Crystal & Case & Theory & Remark & Zr 3d5/2 BE shift from the substrate signal [eV] & Zr 3d5/2 initial-state shift vs. the substrate line [eV] & Core-hole screening contribution to the Zr 3d5/2 BE shift relative to the substrate signal [eV] \\
\hline
hydroxyl-covered monoclinic ZrO2(-111) with a bridging OH density of 4.5 × 10¹⁴ cm⁻² & surface Zr atom (bonded to 6 O, and to O of the adsorbate; 1.3 Å below the adsorbate-free surface's top heavy atom) beside intact adsorbed SiMe3(OEt), coverage 0.75 per nm² & r2SCAN ΔSCF on r2SCAN+rVV10 geometries & its lab check passed, but had no case like this; a bond of the surface opens; less sure for a transition metal in a compound & 0.42 & 0.38 & 0.04 \\